Simulation summary

Compound & Case & Functional & Remark & Quadrupole coupling C_Q of ¹⁷O [MHz] & Field-gradient asymmetry η \\
\hline
InGaZnO$_4$ in the amorphous phase & O atom (bonded to 2 In and 1 Ga; 3.88 Å from the defect) at interstitial H (charge -1; as a hydroxyl; nearest metals Ga at 2.3 Å, Ga at 2.5 Å, Zn at 2.8 Å, In at 2.9 Å and In at 3.0 Å) & r²SCAN & such values missed their lab check; a learned potential made the glass; it may ionize in a larger cell; metals trap two of the electrons, and in HSE06 such forms are almost never as stable as charge +1; includes a lasting rearrangement of the glass & 5.32 & 0.17 \\